Computed values

At the r²SCAN level, Mo2WRu4Co (C2/m) shows a V/N of 14 Å3/atom.
According to PBEsol, tetragonal La₂NORh₄Si₄ (P4/mmm, No. 123) has a V/N of 16 Å3/atom.